First-principles data

Within r2SCAN, Li3(NH)(NH2) (space group No. 6) is found to have a convex hull distance ΔE_hull of 22 meV/atom, a cohesive energy Ec of 3.21 eV atom⁻¹ and a mass per unit volume of 1.33 g cm⁻³. ordered KMgSb0.5As0.5 (space group No. 99) was studied in r2SCAN+rVV10, where its convex hull distance ΔE_hull equals 15 meV/atom, its cohesive energy Ec equals 2.67 eV atom⁻¹, its mass per unit volume equals 3.10 g cm⁻³ and its ΔHf (incl. SOC) equals -0.782 eV atom⁻¹.